## LiSr2Si3 (space group Fddd)
r2SCAN results
single-crystal elastic constant C11: 118 GPa
single-crystal elastic constant C12: 25.1 GPa
single-crystal elastic constant C13: 19.3 GPa
single-crystal elastic constant C22: 115 GPa
single-crystal elastic constant C23: 19.3 GPa
single-crystal elastic constant C33: 77.6 GPa

## La2Pd4AuAs3 (space group P-4m2, #115)
r2SCAN results
calculated bandgap energy: 0.00 eV